[PBEsol on r²SCAN+rVV10 geometries] a free-standing (100) film of 6 cation layers cut from monoclinic (P21/c) Hf0.5Zr0.5O2, Hf and Zr in alternate planes, with 1 × (O replaced by NH) on each face per 27 Å² cell (remark: not checked against measurements; sensitive to the arrangement of H): magnitude of the difference between its faces' vacuum levels = 0.02 eV
[r²SCAN ΔSCF on r²SCAN+rVV10 geometries] OH-terminated m-HfO2(-111) (terminal OH: 2.3 nm⁻², bridging OH: 2.3 nm⁻²), O atom (bonded to C, and to Hf of the surface) of intact adsorbed CF3COOH, coverage 0.76 × 10¹⁴ cm⁻² (remark: its lab check passed, but had no case like this; at best metastable, as a reacted form is lower; a bond of the surface opens): core-level O 1s binding energy (from the vacuum level of the adsorbate-free surface, calibrated to one measured line) = 536.31 eV, core-level O 1s binding-energy shift (relative to the substrate's own line) = 1.11 eV, initial-state part of the O 1s shift (relative to the substrate's own line) = 0.04 eV, final-state (screening) part of the O 1s shift (relative to the substrate's own line) = 1.07 eV
[scalar-relativistic MP2] neutral O atom interacting with a neutral Pb atom in vacuum, lowest electronic state found, unrestricted calculation (remark: unlike r2SCAN's): net number of unpaired spins (1.1 Å apart) = 0.00
[B2GP-PLYP-D3(BJ)//ωB97X-D3(BJ)] the gas-phase dissociative electron attachment e⁻ + WO2(NMe2) → WO(NMe2)⁻ + O (remark: not checked against measurements; a ground state's spin is unsure): thermochemical threshold energy at 0 K = 6.60 eV
[ωB97M-V//r²SCAN+rVV10] O adatom on clean GaAs(110), coverage of 0.74 × 10¹⁴ cm⁻² (remark: the same calculation in r2SCAN+rVV10 missed its lab check; a bond of the surface opens): adsorption energy (negative if bound) = -4.30 eV, adsorption energy (against half a free O2 molecule) = -1.63 eV
[ωB97X-D3(BJ)] gaseous LaBr2, name: lanthanum dibromide: zero-point energy = 0.033 eV
[RPBE//rev-vdW-DF2] reaction Pt(CH3)3Cp(g) + 1/3 Si3H8(g) → PtSi(s) + CpH(g) + 3/2 C2H4(g) + 7/3 H2(g) (remark: this method missed its lab check, putting depositions too far uphill): electronic reaction energy = -1.30 eV, reaction free energy with each gas at 1 bar (200 °C) = -3.59 eV, reaction free energy with each gas at 1 bar (300 °C) = -4.00 eV, reaction free energy with each gas at 1 bar (400 °C) = -4.41 eV
[transition-state theory on r²SCAN+rVV10] hydroxylated MgO(111), with 13.1 bridging OH per nm², reaction O-Mg(C5H5)* + H2O → O-Mg(OH)* + CpH (co-reactant's ligand exchange; following O-H* + MgCp2 → O-Mg(C5H5)* + CpH; the grafted Mg is bonded to one O and two OH of the surface), 0.91 nm² cell (remark: this method missed its lab check on barriers; a lower path may exist; the products lie above the transition state): log10 of the rate of crossing the barrier in s⁻¹ (from the gas at 1 Torr, per free site, 100 °C) = -0.2, log10 of the rate of crossing the barrier in s⁻¹ (from the gas at 1 Torr, per free site, 200 °C) = 0.3, log10 of the rate of crossing the barrier in s⁻¹ (from the gas at 1 Torr, per free site, 300 °C) = 0.7, log10 of the rate of crossing the barrier in s⁻¹ (from the gas at 1 Torr, per free site, 400 °C) = 1.0, log10 of the rate constant of crossing the barrier in s⁻¹ (from the adsorbed state, 100 °C) = 0.9, log10 of the rate constant of crossing the barrier in s⁻¹ (from the adsorbed state, 200 °C) = 3.6